ZnCdGe<sub>2</sub>P<sub>3</sub>As (P1, triclinic) / DFT-r2SCAN / energy of formation: -0.21 eV/atom
CaScLi<sub>2</sub>Ga<sub>2</sub> (P-3m1, trigonal) / DFT-PBEsol / density of states within about 0.2 eV of the Fermi level: 0.622 states/eV per atom / shear modulus (Hill average): 27.09 GPa / Young's modulus (Hill average): 66.77 GPa / elastic constant C11: 99.71 GPa / elastic constant C12: 25.26 GPa / elastic constant C13: 15.67 GPa
Fe<sub>2</sub>In<sub>3</sub> (P-3m1, trigonal) / PBEsol+DMFT / largest lasting moment of a d shell in the paramagnet: 1.938 μB / largest instantaneous moment of a d shell: 2.367 μB / mass enhancement of the quasiparticles: 5.316
Cd<sub>4</sub>Zn<sub>2</sub>Al (I4/mmm, tetragonal), cell parameters taken from Au<sub>4</sub>Zn<sub>2</sub>Al / DFT-PBEsol / density of states within about 0.2 eV of the Fermi level: 0.313 states/eV per atom
Ta<sub>2</sub>HfW<sub>5</sub> (Pmm2, orthorhombic) / DFT-HSE06 / calculated band gap: 0.00 eV
ScGaAl2N4 (Cm), -2% uniaxial strain along [001] / DFT-HSE06 / calculated smallest direct gap: 4.697 eV
BaSi<sub>2</sub> (P6/mmm, hexagonal), (11-20) plane strained biaxially by -3%, remaining dimensions unchanged / DFT-HSE06 / density of states within about 0.2 eV of the Fermi level: 0.472 states/eV per atom / mean Fermi velocity: 6.537 10⁵ m/s / mean in-plane stress, positive in tension: -4.501 GPa
HgCd3O4 (Pmmm), +3% uniaxial strain along [010] / BEEF-vdW / volume: 14.4 Å³/atom
Zr<sub>2</sub>Se (P6<sub>3</sub>/mmc, hexagonal), under biaxial strain of +1.5% in the (11-20) plane / GFN1-xTB (tight binding) (remark: doubtful: it relaxed to a cell whose proportions differ from the given one's by over 8%; without LO-TO splitting) / top optical phonon: 144 cm-1
HfPtS<sub>3</sub>Se (Cm, monoclinic) / rVV10 (remark: doubtful: it relaxed to a cell whose proportions differ from the given one's by over 8%) / lowest optical phonon at the zone centre (negative if imaginary): 25.18 cm⁻¹
CrPt (P4/mmm, tetragonal) / PBEsol+SOC (remark: not the ground state) / density of states within about 0.2 eV of the Fermi level: 1.063 states/eV per atom / largest spin moment on one atom: 0.833 μB / largest orbital moment on one atom, in size: 0.013 μB; vs measured: CrPt (CuAu (L1_0) type, P4/mmm): ordered moment 2.24 μB (for Cr, 298 K, neutron diffraction)
cubic BaFeO3 (Pm-3m), at 1.5 GPa / DFT-HSE06 / calculated band gap: 0.00 eV